Simulation summary

- rutile TiO₂ with 2 Al_Ti and 1 V_O per 16-f.u. cell, epitaxial (101) film at +1% biaxial strain, lowest in energy of the configurations tested, P1, referred to ideal rutile axes, mechanically clamped monodomain at 0 K: DFT-LDA (remark: the same calculation in r2SCAN+rVV10 missed its lab check; the rutile cell can't hold a distortion that may lower it; for one orientation of the dopants; the cell is polar, so this may be a frozen ferroelectric's response; r2SCAN+rVV10 missed a lab check of how strain shifts anatase's soft mode; undoped rutile TiO2 comes out much too soft) change in out-of-plane polarization from 0 to 1 MV/cm, for the softer sign of the field 18.86 μC cm⁻², electrostatic energy density stored at 1 MV/cm in the dielectrically softer direction along the film normal 5.54 J/cm³